DFT results

At the DFT-r2SCAN level, spinel-type Al$_{2}$HgSe$_{4}$ shows an electrons per atom (filled shells, Hg 5d) of 10, a band centre from the valence band top (filled shells, Hg 5d) of -6.49 eV, an electrons per atom (filled shells, Al 3p) of 1.7, an electrons per atom (filled shells, Se 4p) of 4.7 and a band centre from the valence band top (filled shells, Se 4p) of -2.43 eV. According to DFT-r2SCAN, C$_{2}$PSZr$_{4}$ (P-6m2, No. 187) has an electrons per atom (filled shells, S 3p) of 4.6 and a band centre from the Fermi level (filled shells, S 3p) of -4.99 eV.